formula  symmetry  method  result
RbGdW2O8  C2/c, monoclinic  r2SCAN  valence-band separation E_v1 − E_v2 within the VBM spin channel 0.01 eV
C14H30CoN2O16  P-1  r2SCAN+U+rVV10  valence-band separation E_v1 − E_v2 within the VBM spin channel 0.08 eV; absolute energy difference between the majority- and minority-spin VBMs 0.08 eV
beta-Cu5O2(SeO3)2Cl2  -  r2SCAN  valence-band separation E_v1 − E_v2 within the VBM spin channel 0.00 eV
RbTl2RuF8  P2/m, monoclinic  r2SCAN  valence-band separation E_v1 − E_v2 within the VBM spin channel 0.15 eV
Fr2PdCl5  P4/mmm, tetragonal  r2SCAN+rVV10  valence-band separation E_v1 − E_v2 within the VBM spin channel 1.12 eV
NiCO3  Pnma  r2SCAN+U  valence-band separation E_v1 − E_v2 within the VBM spin channel 0.00 eV
NiAu2GaO6  C2/c, monoclinic  r2SCAN+U  valence-band separation E_v1 − E_v2 within the VBM spin channel 0.00 eV
PbMn(SO4)2  P43212, tetragonal  r2SCAN+U  valence-band separation E_v1 − E_v2 within the VBM spin channel 0.00 eV